Computed values

At the HISS+SOC level, rhombohedral SrPd (space group R-3m, rhombohedral) (in the unit cell of SrCu) shows a calculated VBM–CBM gap of 0.0 eV.